- tetragonal O2PbSn [#99]: rev-vdW-DF2 lattice constant a 3.921 Å, lattice constant c 4.939 Å, density 7.828 g/cm³, mean distance to the nearest neighbour 2.259 Å, mean spacing of the layers 4.939 Å